Computed values

BEEF-vdW on rescaled rev-vdW-DF2 geometries run on Si substituting for one Ta atom at a depth of 4.2 Å in Si-terminated TaSi₂(10-12) (remark: the same calculation in rev-vdW-DF2 missed its lab check on pure metals) finished: substitution energy of Si for Ta relative to bulk Si and bulk Ta = 4.05 eV
rev-vdW-DF2 run on Ta_Co defect 4.1 Å beneath the Al/Co-terminated (110) surface of CoAl (remark: this method missed its lab check on pure metals; run without spin, though it may be magnetic) finished: formation energy of substitutional Ta on the Co site, referenced to solid Ta and ferromagnetic solid Co = 2.85 eV
RPBE on rescaled rev-vdW-DF2 geometries run on Mo_Al in Al₃Sc(111) (Al/Sc-terminated, site depth 4.9 Å) (remark: the same calculation in rev-vdW-DF2 missed its lab check on pure metals) finished: substitution energy of Mo for Al relative to bulk Mo and bulk Al = 0.97 eV
r2SCAN+rVV10 on rescaled rev-vdW-DF2 geometries run on N_Co in CoSi(100) (Co/Si-terminated, site depth 0.1 Å), N displaced from the lattice site after relaxation (remark: the same calculation in rev-vdW-DF2 missed its lab check on pure metals; the slab may have a lower magnetic state; the clean slab may be magnetic) finished: E_sub (N from NH₃(g) − 3/2 H₂(g), Co to FM bulk Co) = 0.93 eV
rev-vdW-DF2 run on substitutional F at the Ru site 4.3 Å below the Al-terminated RuAl(100) surface, structural relaxation displaces fluorine from the site (remark: this method missed its lab check on pure metals) finished: substitution energy of F for Ru (F referenced to gas-phase HF minus ½ H₂, Ru to solid Ru) = 2.08 eV
BEEF-vdW on rescaled rev-vdW-DF2 geometries run on F in place of one Cu atom in the top plane of the Cu(100) surface, F relaxes off the site (remark: the same calculation in rev-vdW-DF2 missed its lab check on pure metals) finished: substitution energy of F for Cu (F referenced to gas-phase HF minus ½ H₂, Cu to solid Cu) = -0.12 eV, energy of segregation from the corresponding site 5.4 Å deep to this site (negative if favorable) = -1.83 eV
r2SCAN+rVV10 on rescaled rev-vdW-DF2 geometries run on Ta in place of one Ir atom in the top plane of the Ir(111) surface (remark: the same calculation in rev-vdW-DF2 missed its lab check on pure metals) finished: substitution energy of Ta for Ir relative to bulk Ta and bulk Ir = -2.14 eV, energy of segregation from the corresponding site 4.4 Å deep to this site (negative if favorable) = 0.25 eV
BEEF-vdW on rescaled rev-vdW-DF2 geometries run on Si substituting for one Ir atom at a depth of 0.8 Å in Si-terminated IrSi(011), lattice constants ordered b < a < c (remark: the same calculation in rev-vdW-DF2 missed its lab check on pure metals; metastable, as the impurity lies lower away from the site) finished: substitution energy of Si for Ir relative to bulk Si and bulk Ir = 1.15 eV
rev-vdW-DF2 run on antimony replacing one host atom in the outermost plane of the niobium (110) surface (remark: this method missed its lab check on pure metals) finished: reaction energy of Sb-for-Nb substitution by SbH₃ gas, with 3/2 H₂(g) and solid Nb as by-products = -3.47 eV, energy of segregation from the corresponding site 4.6 Å deep to this site (negative if favorable) = -1.17 eV
RPBE on r2SCAN geometries run on Cu_Ru substitutional defect in amorphous Ru₇₂B₂₈, avg. over sites (remark: not checked against measurements; a learned potential made the glass) finished: substitution energy relative to bulk Cu and bulk Ru = 0.26 eV
rev-vdW-DF2 run on Mg in place of one Al atom 2.1 Å below the Al/Ni-terminated NiAl(110) surface (remark: this method missed its lab check on pure metals) finished: substitution energy of Mg for Al relative to bulk Mg and bulk Al = 0.98 eV, energy of segregation from the corresponding site 4.2 Å deep to this site (negative if favorable) = 0.13 eV
r2SCAN+rVV10 on rescaled rev-vdW-DF2 geometries run on Si in place of one Ti atom 1.3 Å below the Si-terminated C49-TiSi2(021) surface, axes a < c < b, Si relaxes off the site (remark: the same calculation in rev-vdW-DF2 missed its lab check on pure metals; the real surface would probably be partly covered by its own adatoms) finished: substitution energy of Si for Ti relative to bulk Si and bulk Ti = 3.23 eV
rev-vdW-DF2 run on single C_Al defect 2.3 Å beneath the Al-terminated (001) surface of θ-CuAl₂, C displaced from the lattice site after relaxation (remark: this method missed its lab check on pure metals; a whole plane shifted sideways, so it may depend on the slab's size; metastable, as a structure with a displaced host atom lies lower) finished: substitution energy E_subst with CH₄ gas minus 2 H₂ as the C source and solid Al as the Al sink = 3.54 eV, energy of segregation from the corresponding site 4.7 Å deep to this site (negative if favorable) = 0.04 eV
rev-vdW-DF2 run on Mo-substituted CoSi₂(111) (Si-terminated, one Si → Mo, site depth 4.5 Å) (remark: this method missed its lab check on pure metals; the thin clean slab is slightly more stable with its upper planes slid) finished: substitution energy of Mo for Si relative to bulk Mo and bulk Si = 0.54 eV, energy of segregation from the corresponding site 6.1 Å deep to this site (negative if favorable) = 0.02 eV
BEEF-vdW on rescaled rev-vdW-DF2 geometries run on Ti_Pd defect 4.5 Å below the Pd(111) surface (remark: the same calculation in rev-vdW-DF2 missed its lab check on pure metals) finished: substitution energy of Ti for Pd relative to bulk Ti and bulk Pd = -3.16 eV
rev-vdW-DF2 run on Rh in place of one Mo atom 1.1 Å below the Si-terminated tetragonal MoSi2(112) surface (remark: this method missed its lab check on pure metals) finished: substitution energy of Rh for Mo relative to bulk Rh and bulk Mo = -0.28 eV, energy of segregation from the corresponding site 5.0 Å deep to this site (negative if favorable) = -0.74 eV
rev-vdW-DF2 run on Hf_Ru defect 4.6 Å below the Ru(10-10) surface (remark: this method missed its lab check on pure metals) finished: substitution energy of Hf for Ru relative to bulk Hf and bulk Ru = -0.72 eV
RPBE on rescaled rev-vdW-DF2 geometries run on Si-terminated PtSi(011) with one Si atom in the surface plane replaced by Ta, unit cell with b < a < c, Ta leaves the site during geometry optimization (remark: the same calculation in rev-vdW-DF2 missed its lab check on pure metals; a host atom moved far off its site) finished: substitution energy of Ta for Si relative to bulk Ta and bulk Si = 2.28 eV, energy of segregation from the corresponding site 5.1 Å deep to this site (negative if favorable) = 0.49 eV
r2SCAN+rVV10 on rescaled rev-vdW-DF2 geometries run on substitutional Cl at a lattice site 4.5 Å below the stepped Rh(211) surface (remark: the same calculation in rev-vdW-DF2 missed its lab check on pure metals; the slab may have a lower magnetic state) finished: substitution energy of Cl for Rh (Cl referenced to gas-phase HCl minus ½ H₂, Rh to solid Rh) = 3.62 eV
rev-vdW-DF2 run on C_Ni in NiSi(010) (Ni/Si-terminated, site depth 3.3 Å), unit cell with b < a < c, C leaves the site during geometry optimization (remark: this method missed its lab check on pure metals) finished: substitutional formation energy (C from CH₄(g) − 2 H₂(g), Ni to ferromagnetic solid Ni) = 4.19 eV, energy of segregation from the corresponding site 5.0 Å deep to this site (negative if favorable) = -0.22 eV
RPBE on rescaled rev-vdW-DF2 geometries run on F_Al in RhAl(110) (Al/Rh-terminated, site depth 4.3 Å) (remark: the same calculation in rev-vdW-DF2 missed its lab check on pure metals) finished: substitution energy of F for Al (F referenced to gas-phase HF minus ½ H₂, Al to solid Al) = 5.19 eV
rev-vdW-DF2 run on Al in place of one Ta atom 2.2 Å below the Ta(110) surface (remark: this method missed its lab check on pure metals) finished: substitution energy of Al for Ta relative to bulk Al and bulk Ta = -0.06 eV, energy of segregation from the corresponding site 4.6 Å deep to this site (negative if favorable) = 0.26 eV
BEEF-vdW on rescaled rev-vdW-DF2 geometries run on F_Zr defect 4.6 Å beneath the Si-terminated (021) surface of ZrSi₂, axes c < a < b, F relaxes off the site (remark: the same calculation in rev-vdW-DF2 missed its lab check on pure metals) finished: substitution energy of F for Zr (F referenced to gas-phase HF minus ½ H₂, Zr to solid Zr) = 4.69 eV
r2SCAN+rVV10 on rescaled rev-vdW-DF2 geometries run on F in place of one Ti atom 1.3 Å below the Al-terminated Al3Ti(110) surface, F relaxes off the site (remark: the same calculation in rev-vdW-DF2 missed its lab check on pure metals; metastable, as the impurity lies lower away from the site) finished: substitution energy of F for Ti (F referenced to gas-phase HF minus ½ H₂, Ti to solid Ti) = 1.18 eV, energy of segregation from the corresponding site 4.0 Å deep to this site (negative if favorable) = -0.68 eV
RPBE on rescaled rev-vdW-DF2 geometries run on substitutional Ta at a lattice site 4.0 Å below the stepped Mo(321) surface (remark: the same calculation in rev-vdW-DF2 missed its lab check on pure metals) finished: substitution energy of Ta for Mo relative to bulk Ta and bulk Mo = -0.49 eV
BEEF-vdW on rescaled rev-vdW-DF2 geometries run on Ga replacing one Ni atom at a depth of 4.4 Å in Ni-terminated δ-Ni₂Si(100), lattice constants ordered b < a < c (remark: the same calculation in rev-vdW-DF2 missed its lab check on pure metals; the clean slab may be magnetic) finished: E_sub (Ga from GaH₃(g) − 3/2 H₂(g), Ni to FM bulk Ni) = 0.09 eV
r2SCAN+rVV10 on rescaled rev-vdW-DF2 geometries run on F in place of one Si atom 3.2 Å below the Si-terminated Mo3Si(110) surface (remark: the same calculation in rev-vdW-DF2 missed its lab check on pure metals) finished: substitution energy of F for Si (F referenced to gas-phase HF minus ½ H₂, Si to solid Si) = 4.97 eV
r2SCAN+rVV10 on rescaled rev-vdW-DF2 geometries run on Br in place of one Co atom in the top plane of the ferromagnetic Co(0001) surface, Br displaced from the lattice site after relaxation (remark: the same calculation in rev-vdW-DF2 missed its lab check on pure metals) finished: substitution energy with Br referenced to HBr(g) − ½ H₂(g) and Co to ferromagnetic bulk Co = -0.80 eV, energy of segregation from the corresponding site 4.0 Å deep to this site (negative if favorable) = -4.22 eV
BEEF-vdW on rescaled rev-vdW-DF2 geometries run on As_Si in CsCl-type RuSi(110) (Ru/Si termination, site depth 2.1 Å) (remark: the same calculation in rev-vdW-DF2 missed its lab check on pure metals) finished: reaction energy of As-for-Si substitution by AsH₃ gas, with 3/2 H₂(g) and solid Si as by-products = 0.78 eV, energy of segregation from the corresponding site 4.2 Å deep to this site (negative if favorable) = 0.03 eV
RPBE on rescaled rev-vdW-DF2 geometries run on Cl_Si defect 5.4 Å beneath the Sc-terminated (010) surface of ScSi, axes c < a < b (remark: the same calculation in rev-vdW-DF2 missed its lab check on pure metals; run without spin, though it may be magnetic) finished: substitution energy of Cl for Si (Cl referenced to gas-phase HCl minus ½ H₂, Si to solid Si) = 1.53 eV
r2SCAN+rVV10 on rescaled rev-vdW-DF2 geometries run on Ni in place of one Al atom in the top plane of the Al(111) surface (remark: the same calculation in rev-vdW-DF2 missed its lab check on pure metals) finished: E_f(Ni_Al) referenced to solid Al and FM bulk Ni = -0.53 eV, energy of segregation from the corresponding site 4.7 Å deep to this site (negative if favorable) = 0.16 eV
BEEF-vdW on rescaled rev-vdW-DF2 geometries run on Ag_Nb defect 3.3 Å beneath the Si-terminated (10-12) surface of NbSi₂ (remark: the same calculation in rev-vdW-DF2 missed its lab check on pure metals) finished: substitution energy of Ag for Nb relative to bulk Ag and bulk Nb = 3.39 eV, energy of segregation from the corresponding site 4.1 Å deep to this site (negative if favorable) = -0.35 eV